Simulation summary

[r²SCAN] initially bare Mo(100), then modified (added F: 10.1 per nm²), recoil ejection of F from the surface, kick along the outward normal to the F atom, which has 2 F-Mo bonds to the surface and is outermost, 0.79 nm² cell at 0 K: mean length of its F-Mo bonds to the surface (before the kick) = 2.12 Å, Bader charge of the kicked F (before the kick) = -0.66 e, mean Bader charge of the Mo bonded to it (before the kick) = 0.59 e
[HSE06-D3(BJ)//r²SCAN+rVV10] a-InGaZnO4 at a surface coverage of 6.9 OH/nm², reaction O-H* + Zr(NEtMe)4 → O-Zr(NEtMe)3* + HNEtMe (first ligand exchange), A_cell = 1.16 nm² (remark: one patch of a glass that a learned potential made; the path is probably at a poor site): computed gap of the thin slab with its surface states (after the step, with any gaseous product gone) = 1.37 eV, highest occupied level of the slab (after the step, with any gaseous product gone, relative to vacuum) = -5.08 eV, lowest unoccupied level of the slab (after the step, with any gaseous product gone, relative to vacuum) = -3.71 eV
[r²SCAN] amorphous InZnO_x (In/Zn = 5/1), O atom (bonded to 4 In; 2.86 Å from the defect) at an O vacancy (charge +2; the missing O was bonded to 2 In and 1 Zn; nearest metals Zn at 2.3 Å, In at 2.5 Å, In at 2.9 Å, Zn at 3.2 Å and In at 3.2 Å) (remark: not checked against measurements; a learned potential made the glass; without the cell's charged background, about 0.2 eV higher per unit of positive charge; with the core hole its sign may differ): initial-state O 1s binding-energy shift (relative to its element's mean in the defect-free film) = 0.32 eV, initial-state O 1s binding-energy shift (relative to the same atom without the defect) = 0.31 eV
[HSE06-D3(BJ)//r²SCAN+rVV10 with a ωB97M-V cluster correction] Si(111), with one H on each top Si atom, etch step (*Si)GeH2(OH) + H(g) → *Si• + GeH3(OH)(g) (H• breaking the last Ge-Si back bond, from the Ge side), 1.15 nm² cell (remark: r2SCAN+rVV10 missed its lab check on barriers; a lower path may exist; for an etchant aimed at that atom, though a free one may go elsewhere; semilocal DFT tends to lower or remove radicals' barriers): activation barrier (from the adsorbed state) = 0.24 eV, transition-state energy (relative to the separated reactants) = 0.26 eV, reverse barrier (from the adsorbed products) = 1.30 eV, overall barrier (largest rise from any state to a later one, desorption included) = 0.31 eV
[rev-vdW-DF2] CF3C(O)CO* dissociation to CC(CF3)O* + O* at the (100) surface of iridium (remark: this method missed its lab check): activation barrier from the adsorbed reactant = 0.92 eV
[r²SCAN on r²SCAN+rVV10 geometries] wurtzite ZnO(10-10) face after fluorination to 11.9 F atoms per nm², surface Zn atom (bonded to O and 2 F, and to O of the adsorbate; 0.3 Å below the adsorbate-free surface's top heavy atom) beside intact adsorbed hexafluoroacetylacetone (enol), at a coverage of 0.75/nm² (remark: the surface is metastable, as it has a lower form; at best metastable, as a reacted form is lower; a bond of the surface opens): Bader charge of Zn (ground state) = 1.43 e, Bader charge of Zn (with the core hole, counting its charge) = 2.03 e
[PBEsol] one adsorbed Cu atom on a (111)-oriented Pt substrate compressed by 1.5% along both in-plane directions (remark: the same calculation in r2SCAN+rVV10 missed its lab check on metal adatoms): adsorption energy from the free atom (negative if bound) = -3.531 eV
[HSE06] Sn substituting for Ga, with F added, near the a-HfO2/a-InGaZnO4 interface, 2.9 angstroms inside the InGaZnO4 (amorphous) from interface 1 (remark: one site in one model; its depth differs with its charge; not checked against measurements): passivation reaction energy (negative if exothermic) exchanging atoms with F2 molecules (Fermi level at mid-gap of amorphous InGaZnO4) = -1.86 eV, passivation reaction energy (negative if exothermic) from HF, releasing 1/2 H2 (Fermi level at mid-gap of amorphous InGaZnO4) = 1.04 eV
[HSE06] anatase (titanium dioxide), Y_Ti-Y_Ti, charge -1, spin 1/2, about C1 symmetry, nucleus: Y with 6 O at 2.10 to 2.28 Å, part of the defect, 4.64 Å from the atom with the most spin: net spin on the atom (in its Voronoi cell) = 0.000 electrons
[r²SCAN] gallium nitride, Cd_Ga-Ge_Ga, q = 0 (remark: such values missed their lab check): initial-state N 1s binding-energy shift from the perfect crystal (one atom 1.2 Å from the defect's centre) = 0.01 eV, initial-state N 1s binding-energy shift from the perfect crystal (mean over 2 atoms 2.5 Å from the defect's centre) = 0.61 eV, initial-state N 1s binding-energy shift from the perfect crystal (one atom 2.7 Å from the defect's centre, the lower in value of 2 sorts there) = -0.63 eV, initial-state N 1s binding-energy shift from the perfect crystal (one atom 2.7 Å from the defect's centre, the higher in value of 2 sorts there) = -0.56 eV, initial-state N 1s binding-energy shift from the perfect crystal (one atom 3.4 Å from the defect's centre) = 0.54 eV, initial-state N 1s binding-energy shift from the perfect crystal (one atom 3.6 Å from the defect's centre) = -0.65 eV
[r²SCAN+rVV10] Ge(111):H (1 H per top Ge), etch step (*Ge)GeF3 → *GeF + GeF2(g) (GeF2 leaving; once the site has reacted with 2 HF), A_cell = 1.25 nm² (remark: so low a frequency is only rough): lower bound on the transition state's imaginary frequency = 88 cm-1
[HSE06] rhombohedral LaAlO3 (R-3c), Sb on Al's site, net spin 0 μB at charge +2 and 1 μB at charge +1 (remark: one charge is never the lowest (negative U); such energies were too low in their lab check): vertical photoionization energy (electron release from charge +1) = 2.20 eV, vertical emission energy if radiative (hole capture at charge +1) = 3.27 eV
[transition-state theory with Eckart tunneling on ωB97M-V//ωB97X-D3(BJ)] protolytic elimination of CH4 from B(CH3)3 + CH3SH to form B(CH3)2(SCH3) in the gas phase (remark: this method missed its lab check on rates): log10 of the reaction probability per collision (100 °C, high-pressure limit) = -18.6, log10 of the reaction probability per collision (200 °C, high-pressure limit) = -15.8, log10 of the reaction probability per collision (300 °C, high-pressure limit) = -14.0, log10 of the reaction probability per collision (400 °C, high-pressure limit) = -12.6
[r²SCAN+rVV10] octafluorocyclobutane adsorbed on bare β-Si3N4(0001), coverage 0.67 per nm², intact (remark: the surface is metastable, as it has a lower form; at best metastable, as a reacted form is lower in r2SCAN+rVV10): net Bader charge on the adsorbate = -0.05 e, vacuum level shift on adsorption = -0.48 eV
[LAK on r²SCAN geometries] P-4m2 GaAlAs2 doped with 1.4×10²¹ cm⁻³ C (6.25% of the As sites), neutral dopants arranged periodically in an ordered alloy, fixed undoped r2SCAN cell, without spin-orbit interaction (remark: the same calculation in HSE06 missed its lab check): computed change in the band gap (undoped host with as many holes in jellium) = 0.018 eV, rise of the absorption edge (undoped host with as many holes in jellium) = 0.340 eV, optical effective mass (undoped host with as many holes in jellium) = 0.529 m_e, unscreened plasma energy (undoped host with as many holes in jellium) = 1.89 eV
[RPBE//rev-vdW-DF2] the reaction NiCp(NO)* → Ni(Cp)* + NO* on Ni-terminated δ-Ni2Si(100) (axes b < a < c) precovered with 13.4 Si per nm², 1.05 nm² cell: energy of the transition state relative to the gas-phase reactant = -0.64 eV